First-principles data

CsFH (#139)
functional: r²SCAN+rVV10
average volume per atom: 22.1 Å^3/atom

La3ScSe6 (#58)
functional: r²SCAN+rVV10
average La Bader charge: 1.84 e
average Sc Bader charge: 1.81 e
average Se Bader charge: -1.22 e